Calculated properties

According to PET-OMAD-S (machine-learned potential), KBrF4 [I4/mcm] has a G_Hill of 9.61 GPa, a Young's modulus (Voigt–Reuss–Hill average) of 24.84 GPa, an elastic tensor component C11 of 28.51 GPa, an elastic tensor component C12 of 18.40 GPa, an elastic tensor component C13 of 12.56 GPa and an elastic tensor component C33 of 36.03 GPa.
At the r2SCAN level, Nb2CAs MAX phase [No. 194] shows a N(E) within ~0.2 eV of EF of 0.326 states/eV per atom.
According to PBEsol, In4As3Sb [No. 156] (remark: without LO-TO splitting) has a top zone-centre optical mode of 213 cm-1.
At the r2SCAN level, rock-salt SrS [Fm-3m] (+0.75% biaxial strain in the (001) plane) (remark: doubtful) shows a me* of 0.42 m_e.
At the PBEsol level, CsCl-type CsBr [Pm-3m] shows a V/N of 38.0 Å^3/atom.
According to PBE, cubic boron antimonide has a V/N of 18.6 Å^3/atom.
According to PET-OMAD-S (machine-learned potential), Ru3Pt [No. 187] has a frequency of the lowest Γ-point optical mode (negative values denote imaginary frequencies) of 88.13 cm-1.
At the PBE level, zinc silicon nitride (ZnSiN2) [No. 160] (+3% biaxial strain parallel to (11-20)) shows a computed lowest direct bandgap of 0.445 eV.